Simulation summary

| Compound | Symmetry | System | Theory | Remark | Result |
|---|---|---|---|---|---|
| Cs2LiInCl6 | Fm-3m | - | HSE06 | - | density 3.543 g/cm³; mean distance to the nearest neighbour 2.777 Å; lattice constant a 10.40 Å; mean distance from the In site to its 6 nearest neighbours 2.535 Å |
| PbB2S2OF2 | No. 8 | - | r2SCAN+rVV10 | doubtful | hole mass (harmonic mean over directions) 1.113 m_e; highest zone-centre vibration of the computed cell 1080 cm⁻¹ |
| ordered Ge0.25Sn0.5Si0.25 | No. 8 | - | PBEsol | - | volume 29.3 Å³ per atom |
| ZrCs2F6 | No. 164 | keeping the Cs2TiF6 lattice | DD-r2SCANH | - | calculated smallest direct gap 12.16 eV |
| BaC2N2Se2 | C2/c | - | r²SCAN | - | mean distance from the Ba site to its 4 nearest neighbours 2.855 Å |
| AgZnAsO4 | No. 63 | - | r2SCAN+D3(BJ) | - | mean electron effective mass 0.29 electron masses |
| Al2Ni2VTa | No. 115 | - | LDA | - | volume 14.4 Å³ per atom |
| ordered NaAgBr1.5I0.5 | No. 123 | - | r2SCAN+SOC | - | mean electron effective mass 0.25 electron masses |
| Ta2C | No. 166 | - | v2-sregTM | - | density of states within about 0.2 eV of the Fermi level 0.617 states/eV per atom; mean Fermi velocity 3.704 10⁵ m/s |
| MgZn2In2Se6 | P1 | -1% biaxial strain in the (100) plane | PBEsol | without LO-TO splitting | highest zone-center phonon frequency 314 cm⁻¹ |
| Mg2BC2 | No. 139 | - | PBEsol | - | density of states within about 0.2 eV of the Fermi level 0.191 states/eV per atom |
| Sc2Sr3O6 | No. 139 | +2.4% biaxial (001) strain at constant perpendicular cell length | rigid-ion Morse (force field) | - | energy relative to the unstrained cell 15.98 meV/atom; mean in-plane stress, positive in tension 6.421 GPa |
| ordered Ga1.5Al0.5NSb | No. 8 | - | SCAN+rVV10 | doubtful: it includes the strain energy of another functional's geometry | formation energy -0.30 eV per atom |
| Zr3S2Se4 | No. 164 | (0001) in-plane biaxial strain of +2% | HISS | - | calculated smallest direct gap 1.943 eV |
| SnTiZr2S6Se2 | No. 8 | - | HSE06+D3(BJ) | - | formation energy -1.38 eV per atom |
| MgPb2SSe2 | P-3m1 | - | PBEsol | - | hole mass (harmonic mean over directions) 0.163 m_e; shear modulus (Hill average) 30.12 GPa; Young's modulus (Hill average) 77.30 GPa; elastic constant C11 93.76 GPa; elastic constant C12 37.37 GPa |